{"formula": "an adlayer of IrCp on Ir(211)", "case": "1.09 nm² cell", "xc": "rev-vdW-DF2", "remark": "not checked against measurements; a forced packing, past saturation", "mean formation energy per adsorbate (5.5 per nm², against Ir(s), CH4(g) and H2(g)) [eV]": 6.16}
{"formula": "(101) surface of α-cristobalite SiO2 with a single-silanol density of 4.9 nm⁻²", "case": "Si atom (in Cl2HSi; bonded to H and 2 Cl, and to O of the surface) of the adsorbed product of the step O-H* + SiHCl3 → O-SiHCl2* + HCl, coverage 0.61 per nm²", "xc": "HSE06 ΔSCF on r2SCAN+rVV10 geometries", "remark": "its lab check passed, but had no case like this; the product may have lower forms", "core-level Si 2p3/2 binding energy (from the vacuum level of the adsorbate-free surface, calibrated to one measured line) [eV]": 109.38, "core-level Si 2p3/2 binding-energy shift (relative to the substrate's own line) [eV]": 0.69}
{"formula": "Cu substituting for Co at the coincidence interface of Si-terminated CoSi2(111) with N-terminated WC-type TaN(0001)", "case": "one solute atom per 0.86 nm², matched at 7:12 surface cells, rotated by 10.9°, TaN strained by -2.2% and -2.2%", "xc": "r2SCAN meta-GGA", "remark": "this method missed its lab check; an idealized interface, with no sites tried inside the TaN; a lower structure may exist; the clean interface may be only metastable; the conductor would break within itself first; the fracture surfaces are metastable", "Rice-Wang change in the work of separation per solute atom (negative if embrittling) (solute on the TaN fracture surface) [eV]": 1.07, "change in the work of separation per area (solute on the TaN fracture surface) [J/m²]": 0.20}
{"formula": "polar orthorhombic (Pca21) ZrO2 with Si on 6.25% of the cation sites", "case": "(111) film at +1% biaxial strain, one quasi-random Zr30Si2O64 cell", "xc": "r2SCAN+rVV10", "remark": "the polar phase is strongly distorted", "volume per cation site [Å³]": 34.07, "mean polar displacement of the anions from their fluorite sites [Å]": 0.207, "mean in-plane stress (positive if tensile) [GPa]": 1.3}
{"formula": "a-InGaZnO4 cooled at a rate of 270 × 10¹² K/s", "case": "Ga atom (neighbours O at 1.80, 1.81, 1.87 and 1.88 Å; nearest metal Zn at 2.91 Å; 2.34 Å from the defect) at interstitial H (charge +1; as a hydroxyl; nearest metals Ga at 2.3 Å, Ga at 2.7 Å, Zn at 2.7 Å, In at 2.8 Å and Zn at 3.0 Å)", "xc": "r2SCAN ΔSCF", "remark": "not checked against measurements; a learned potential made the glass; without the cell's charged background, about 0.2 eV higher per unit of positive charge", "core-level Ga 2p binding-energy shift (relative to its element's mean in the defect-free film) [eV]": 0.42}
{"formula": "gaseous LaI2(OH)", "case": "name: hydroxodiiodolanthanum", "xc": "r2SCAN-D4//ωB97X-D3(BJ)", "remark": "not checked against measurements", "vertical ionization energy [eV]": 8.70, "adiabatic ionization energy (the cation is rearranged) [eV]": 8.14, "adiabatic electron affinity [eV]": 1.34}
{"formula": "Sc adatom defect in free-standing monolayer WSe2 (2H phase)", "xc": "HSE06 hybrid DFT", "remark": "the same atoms are lower as another defect; not checked against measurements", "formation energy when neutral (from hcp Sc) [eV]": 2.78}
{"formula": "amorphous In-Ga-O with In:Ga = 3:1", "case": "O atom (bonded to 2 In and 1 Ga; 3.45 Å from the defect) at an O vacancy (charge 0; the missing O was bonded to 2 In and 1 Ga; nearest metals Ga at 1.6 Å, In at 2.0 Å, In at 2.2 Å, Ga at 3.0 Å and In at 3.5 Å)", "xc": "r2SCAN meta-GGA", "remark": "not checked against measurements; a learned potential made the glass; with the core hole its sign may differ", "initial-state O 1s binding-energy shift (relative to its element's mean in the defect-free film) [eV]": -0.10, "initial-state O 1s binding-energy shift (relative to the same atom without the defect) [eV]": -0.06}
{"formula": "adsorbed CH3I on Si/Ti-terminated Ti5Si3(0001)", "xc": "detailed balance with unit sticking on rev-vdW-DF2", "remark": "this method missed its lab check on binding energies; the program warned about an electronic state; some starts fell apart, so it may be short-lived", "log10 of the desorption rate constant in s⁻¹ (200 °C)": 2.3, "log10 of the desorption rate constant in s⁻¹ (300 °C)": 4.4, "log10 of the desorption rate constant in s⁻¹ (400 °C)": 5.9}
{"formula": "breaking of the Si–N bond of Si(OH)2-NH by a water molecule with the aid of H3PO4 in aqueous medium (silicon nitride modeled as the ring cluster Si(OH)2NH(SiH2NH)2)", "case": "3 further explicit waters, etchant at 1 mol/L, associative path", "xc": "ωB97M-V/SMD//B3LYP-D4", "remark": "this method missed its lab check", "Gibbs energy of the reactant complex relative to the separated reactants (25 °C) [kJ/mol]": 13.3, "Gibbs energy of the first transition state relative to the separated reactants (Si-O forms, 25 °C) [kJ/mol]": 40.1, "Gibbs energy of the first intermediate relative to the separated reactants (adduct, 25 °C) [kJ/mol]": 21.8, "Gibbs energy of the second intermediate relative to the separated reactants (adduct, 25 °C) [kJ/mol]": 21.4, "Gibbs energy of the third transition state relative to the separated reactants (H transfer, 25 °C) [kJ/mol]": 32.0, "Gibbs energy of the third intermediate relative to the separated reactants (adduct, 25 °C) [kJ/mol]": 22.6}
{"formula": "bare Ru(0001) surface", "case": "reaction Hf(OtBu)4 → C16H35HfO4* + H* (by C-H scission; Hf(OtBu)4 = tetrakis(tert-butoxo)hafnium) at a full inhibitor layer of (dimethylamino)trimethylsilane (bound by SiMe3(NMe2) → SiC5H14N* + ½ H2; 1.9 per nm²), 1.57 nm² cell", "xc": "optB88-vdW//r2SCAN+rVV10", "remark": "not checked against measurements; the inhibitors move aside, over an unknown barrier", "reaction energy (from the separated reactants to the adsorbed products) [eV]": -0.45}
{"formula": "gas-phase reaction Cu(hfac)(vtms) → Cu(vtms) + hfac", "case": "hfac: hexafluoroacetylacetonato, vtms: vinyltrimethylsilane", "xc": "a collision-limit estimate on CCSD(T)//PBE0-D3(BJ)", "remark": "not checked against measurements", "log10 of an upper bound on the high-pressure rate constant in s⁻¹ (200 °C)": -35.8, "log10 of an upper bound on the high-pressure rate constant in s⁻¹ (300 °C)": -25.8, "log10 of an upper bound on the high-pressure rate constant in s⁻¹ (400 °C)": -18.7}
{"formula": "amorphous In-Zn-O with In:Zn = 1:1", "case": "O atom (bonded to 4 In at 2.14 to 2.36 Å), defect-free, quenched sample 1", "xc": "HSE06 on r2SCAN geometries", "remark": "such values missed their lab check; a learned potential made the glass", "quadrupole coupling C_Q of ¹⁷O [MHz]": 2.92}
{"formula": "GaEt3 adsorbed on bare Si0.5Ge0.5(100), with buckled dimers (p(2×2))", "case": "coverage 0.82 per nm², intact", "xc": "r2SCAN+rVV10", "remark": "one random arrangement of the alloy; at best metastable, as a reacted form is lower in r2SCAN+rVV10", "shortest bond from adsorbate Ga to surface Ge [Å]": 2.60, "largest change in C-H bond length on adsorption [Å]": 0.082, "largest change in Ga-C bond length on adsorption [Å]": 0.073, "largest change in C-C bond length on adsorption [Å]": -0.044}
{"formula": "Si3N4", "case": "recoiling N atom, β-Si3N4 structure, off the threefold axes, bonded to 3 Si, 182-atom cell at 0 K, kicked along [-0.17 0.03 0.14 1], 56° from pointing at a bonded neighbour, on a line that passes 1.4 Å from the Si atom 1.0 Å ahead, one trajectory after a recoil of 20.6 eV", "xc": "PBEsol on r2SCAN geometries", "remark": "not checked against measurements", "potential energy over the perfect crystal's (at the trajectory's highest frame) [eV]": 15.07}
{"formula": "initially bare RuAl(110), after adsorbing 8.0 F per nm²", "case": "1.00 nm² cell", "xc": "r2SCAN+rVV10", "remark": "a rebuilt layer, which a real surface needn't reach; from a provisional projection; r2SCAN+rVV10's magnetism here may be an artefact", "mean F-Al ICOHP (added F bonded to 2 Al) [eV]": -4.53, "mean F-Al bond order ICOBI (added F bonded to 2 Al)": 0.36}
{"formula": "a-InGaZnO (In:Ga:Zn = 1:3:6)", "case": "Zn atom (neighbours O at 1.93, 1.95, 1.99 and 2.03 Å; nearest metal Zn at 2.75 Å; 4.84 Å from the defect) at an O vacancy (charge +1; the missing O was bonded to 4 Zn; nearest metals Zn at 1.9 Å, Zn at 2.0 Å, Zn at 2.8 Å, Zn at 2.9 Å and Zn at 3.2 Å)", "xc": "r2SCAN meta-GGA", "remark": "a learned potential made the glass; this form is never the stable one in HSE06", "net s spin on the atom (in its PAW sphere) [electrons]": 0.002, "net p spin on the atom (in its PAW sphere) [electrons]": 0.002, "net d spin on the atom (in its PAW sphere) [electrons]": 0.001}
{"formula": "Σ = 13 (510)[001] symmetrical tilt grain boundary decorated with cobalt in face-centred cubic Cu", "case": "substituting for Cu, 1.02 solute atoms per nm²", "xc": "r2SCAN meta-GGA", "shortest Co-Cu distance [Å]": 2.58, "expansion normal to the boundary, relative to the clean one [Å]": -0.01}
{"formula": "P-site-doped InP (F-43m) with 6.1×10²⁰ C atoms per cm³ (3.12% of that sublattice)", "case": "periodic array of neutral dopants, at the undoped r2SCAN+rVV10 lattice, no spin-orbit coupling", "xc": "LAK on r2SCAN geometries", "remark": "the same calculation in HSE06 missed its lab check", "theoretical change in the band gap on doping (between the host-like band edges) [eV]": -0.132}
{"formula": "amorphous form of GaF3", "case": "reaction Ga(acac)* + F* + Sn(acac)2(g) → Ga(acac)2* + SnF(acac)(g) at a top Ga atom (originally bonded to 5 F), 1.39 nm² cell", "xc": "ωB97M-V//r2SCAN+rVV10", "remark": "not checked against measurements; a state may be metastable; one site of one small amorphous model", "reaction energy of the ligand's uptake [eV]": -0.52}
{"formula": "gas-phase dissociation MoMe(CO)2⁺ → MoMe(CO)⁺ + CO", "xc": "ωB97M-V//ωB97X-D3(BJ)", "remark": "not checked against measurements", "dissociation energy at 0 K [eV]": 1.28}
{"formula": "asymmetric Σ3 (331)/(5 5 11) [1-10] tilt boundary in diamond-cubic silicon", "xc": "r2SCAN meta-GGA", "remark": "from thin grains and few k-points, so it can be tenths of an eV off; the two grains' band edges are offset, which narrows the gap", "theoretical band gap [eV]": 0.00}
{"formula": "gas-phase reaction [Sr(OMe)2]2 → 2 Sr(OMe)2", "xc": "a collision-limit estimate on ωB97M-V//PBE0-D3(BJ)", "remark": "not checked against measurements", "log10 of an upper bound on the high-pressure rate constant in s⁻¹ (200 °C)": -6.3, "log10 of an upper bound on the high-pressure rate constant in s⁻¹ (300 °C)": -1.7, "log10 of an upper bound on the high-pressure rate constant in s⁻¹ (400 °C)": 1.5}
{"formula": "Mo(cyclo[CCHCHCHCHCH])(ads) on molybdenum (321)", "xc": "RPBE//rev-vdW-DF2", "remark": "the same calculation in rev-vdW-DF2 missed its lab check", "formation energy (against Mo(s), CH4(g) and H2(g)) [eV]": 6.82}